First-principles data

| formula | symmetry | system | method | result |
|---|---|---|---|---|
| monoclinic TlLa₂IO₈ | C2/m, No. 12 | - | r²SCAN | highest Γ-point phonon frequency without LO–TO splitting 732 cm⁻¹; dominant Raman peak position (120–400 cm⁻¹ window) 332 cm⁻¹; differential Raman cross-section per unit volume of the most intense peak between 120 and 400 cm⁻¹ 351.6 10⁻⁹ per cm and steradian; total Raman scattering efficiency in the 120–400 cm⁻¹ range (excluding LO modes) 705.5 10⁻⁹ per cm and steradian; peak area of the strongest Raman mode in the 120–400 cm⁻¹ region normalized to the area of the entire spectrum 16 % |
| monoclinic KGeClF₂ | P2₁/m, No. 11 | - | r2SCAN+rVV10 | highest Γ-point phonon frequency without LO–TO splitting 559 cm⁻¹; dominant Raman peak position (120–400 cm⁻¹ window) 197 cm⁻¹; differential Raman cross-section per unit volume of the most intense peak between 120 and 400 cm⁻¹ 825.7 10⁻⁹ per cm and steradian; total Raman scattering efficiency in the 120–400 cm⁻¹ range (excluding LO modes) 1088.0 10⁻⁹ per cm and steradian; peak area of the strongest Raman mode in the 120–400 cm⁻¹ region normalized to the area of the entire spectrum 32 % |
| CsAg2AuS2 | C2/m | - | r2SCAN+rVV10 | highest Γ-point phonon frequency without LO–TO splitting 349 cm⁻¹; Raman shift of the most intense peak 331 cm⁻¹; absolute Raman efficiency of the dominant line at wavenumbers greater than 50 cm⁻¹ 372.4 10⁻⁹ per cm and steradian; total Raman efficiency S_tot for shifts above 50 cm⁻¹ without LO lines 610.6 10⁻⁹ per cm and steradian; area of the strongest Raman peak normalized to the total area above 50 cm⁻¹ (LO phonons omitted) 61 % |
| NaBa2TcH6 | P-3m1 | - | r²SCAN | highest Γ-point phonon frequency without LO–TO splitting 1498 cm⁻¹; strongest IR peak wavenumber 1214 cm⁻¹; strength of the most intense infrared absorption line normalised to the summed strength of all lines 60 %; integrated molar absorption coefficient of the strongest IR line 4372 km/mol per formula unit; total integrated infrared absorption intensity per unit volume 46.55 km/mol per Å³ |
| triclinic MgAlP₈ | P1̄, No. 2 | - | r²SCAN | highest Γ-point phonon frequency without LO–TO splitting 443 cm⁻¹; lowest optic-mode frequency ω_opt,min 115 cm⁻¹; root-mean-square vibrational frequency 301 cm⁻¹ |
| monoclinic LiGa(TeO₃)₂ | P2₁/c, No. 14 | window: 120 400 | r²SCAN | highest Γ-point phonon frequency without LO–TO splitting 717 cm⁻¹ |
| monoclinic C₂H₁₂B₁₀ | C2/m, No. 12 | - | r2SCAN+rVV10 | highest Γ-point phonon frequency without LO–TO splitting 3192 cm⁻¹; dominant Raman peak position (700–1400 cm⁻¹ window) 788 cm⁻¹; differential Raman cross-section per unit volume of the most intense peak between 700 and 1400 cm⁻¹ 153.3 10⁻⁹ per cm and steradian; total Raman scattering efficiency in the 700–1400 cm⁻¹ range (excluding LO modes) 327.3 10⁻⁹ per cm and steradian; peak area of the strongest Raman mode in the 700–1400 cm⁻¹ region normalized to the area of the entire spectrum 18 % |
| monoclinic Cs₂GeOSe₂ | C2/m, No. 12 | - | r2SCAN+rVV10 | highest Γ-point phonon frequency without LO–TO splitting 646 cm⁻¹; dominant Raman peak position (120–400 cm⁻¹ window) 198 cm⁻¹; differential Raman cross-section per unit volume of the most intense peak between 120 and 400 cm⁻¹ 348.6 10⁻⁹ per cm and steradian; total Raman scattering efficiency in the 120–400 cm⁻¹ range (excluding LO modes) 436.0 10⁻⁹ per cm and steradian; peak area of the strongest Raman mode in the 120–400 cm⁻¹ region normalized to the area of the entire spectrum 43 % |
| Bi2TaO4(AsO4) | I-4 | - | r²SCAN | highest Γ-point phonon frequency without LO–TO splitting 818 cm⁻¹; dominant Raman peak position (700–1400 cm⁻¹ window) 784 cm⁻¹; differential Raman cross-section per unit volume of the most intense peak between 700 and 1400 cm⁻¹ 220.2 10⁻⁹ per cm and steradian; total Raman scattering efficiency in the 700–1400 cm⁻¹ range (excluding LO modes) 436.6 10⁻⁹ per cm and steradian; peak area of the strongest Raman mode in the 700–1400 cm⁻¹ region normalized to the area of the entire spectrum 16 % |
| tetragonal SrBe₃P₃ | P4₂mc, No. 105 | - | r²SCAN | highest Γ-point phonon frequency without LO–TO splitting 628 cm⁻¹; lowest optic-mode frequency ω_opt,min 28 cm⁻¹; vibrational frequency of strontium moving in phase with its own copies 78 cm⁻¹ |
| tetragonal LaZn₂In₂ | I4/mmm, No. 139 | - | r²SCAN | highest Γ-point phonon frequency without LO–TO splitting 230 cm⁻¹; lowest optic-mode frequency ω_opt,min 75 cm⁻¹; vibrational frequency of lanthanum moving in phase with its own copies 74 cm⁻¹ |
| LiMgAs | F-43m | - | r²SCAN | highest Γ-point phonon frequency without LO–TO splitting 327 cm⁻¹; strongest IR peak wavenumber 250 cm⁻¹; strength of the most intense infrared absorption line normalised to the summed strength of all lines 89 %; integrated molar absorption coefficient of the strongest IR line 909 km/mol per formula unit; total integrated infrared absorption intensity per unit volume 17.37 km/mol per Å³ |
| tetragonal KAg₂P₄ | I4/mmm, No. 139 | - | r²SCAN | highest Γ-point phonon frequency without LO–TO splitting 496 cm⁻¹; lowest optic-mode frequency ω_opt,min 55 cm⁻¹; vibrational frequency of potassium moving in phase with its own copies 84 cm⁻¹ |
| tetragonal SrTlInGa₂ | I4̄m2, No. 119 | - | r²SCAN | highest Γ-point phonon frequency without LO–TO splitting 229 cm⁻¹; lowest optic-mode frequency ω_opt,min 43 cm⁻¹; vibrational frequency of strontium moving in phase with its own copies 74 cm⁻¹ |
| hexagonal TaH₂ | P6₃mc, No. 186 | - | r²SCAN | highest Γ-point phonon frequency without LO–TO splitting 1525 cm⁻¹; lowest optic-mode frequency ω_opt,min 72 cm⁻¹; vibrational frequency of hydrogen moving in phase with its own copies 1253 cm⁻¹ |
| tetragonal HfVH₃ | P4/nmm, No. 129 | - | r²SCAN | highest Γ-point phonon frequency without LO–TO splitting 1370 cm⁻¹; lowest optic-mode frequency ω_opt,min 97 cm⁻¹; vibrational frequency of hydrogen moving in phase with its own copies 1239 cm⁻¹ |
| Li2MgSi | P63/mmc | - | r²SCAN | highest Γ-point phonon frequency without LO–TO splitting 397 cm⁻¹; lowest optic-mode frequency ω_opt,min 100 cm⁻¹; root-mean-square vibrational frequency 267 cm⁻¹ |
| trigonal LiCaAlH₆ | P312, No. 149 | - | r²SCAN | highest Γ-point phonon frequency without LO–TO splitting 1675 cm⁻¹; strongest IR peak wavenumber 961 cm⁻¹; strength of the most intense infrared absorption line normalised to the summed strength of all lines 23 %; integrated molar absorption coefficient of the strongest IR line 3658 km/mol per formula unit; total integrated infrared absorption intensity per unit volume 172.50 km/mol per Å³ |
| BaCu4As2 | R-3m | - | r²SCAN | highest Γ-point phonon frequency without LO–TO splitting 201 cm⁻¹; lowest optic-mode frequency ω_opt,min 49 cm⁻¹; vibrational frequency of barium moving in phase with its own copies 84 cm⁻¹ |
| elpasolite Cs2LiLaBr6 | Fm-3m | - | r2SCAN+rVV10 | highest Γ-point phonon frequency without LO–TO splitting 227 cm⁻¹; dominant Raman peak position (120–400 cm⁻¹ window) 180 cm⁻¹; differential Raman cross-section per unit volume of the most intense peak between 120 and 400 cm⁻¹ 75.8 10⁻⁹ per cm and steradian; total Raman scattering efficiency in the 120–400 cm⁻¹ range (excluding LO modes) 91.2 10⁻⁹ per cm and steradian; peak area of the strongest Raman mode in the 120–400 cm⁻¹ region normalized to the area of the entire spectrum 22 % |
| YCu2Ag3 | P6/mmm | - | r²SCAN | highest Γ-point phonon frequency without LO–TO splitting 249 cm⁻¹; lowest optic-mode frequency ω_opt,min 17 cm⁻¹; vibrational frequency of yttrium moving in phase with its own copies 77 cm⁻¹ |
| orthorhombic LaRhIn₂ | Cmcm, No. 63 | - | r²SCAN | highest Γ-point phonon frequency without LO–TO splitting 157 cm⁻¹; lowest optic-mode frequency ω_opt,min 73 cm⁻¹; vibrational frequency of lanthanum moving in phase with its own copies 97 cm⁻¹ |
| tetragonal NbBO₄ | I4₁/amd, No. 141 | - | r2SCAN+rVV10 | highest Γ-point phonon frequency without LO–TO splitting 993 cm⁻¹; dominant Raman peak position (120–400 cm⁻¹ window) 238 cm⁻¹; differential Raman cross-section per unit volume of the most intense peak between 120 and 400 cm⁻¹ 97.3 10⁻⁹ per cm and steradian; total Raman scattering efficiency in the 120–400 cm⁻¹ range (excluding LO modes) 142.3 10⁻⁹ per cm and steradian; peak area of the strongest Raman mode in the 120–400 cm⁻¹ region normalized to the area of the entire spectrum 7 % |
| CsIn4SbAs | I-4m2 | - | r²SCAN | highest Γ-point phonon frequency without LO–TO splitting 193 cm⁻¹; lowest optic-mode frequency ω_opt,min 17 cm⁻¹; vibrational frequency of cesium moving in phase with its own copies 30 cm⁻¹ |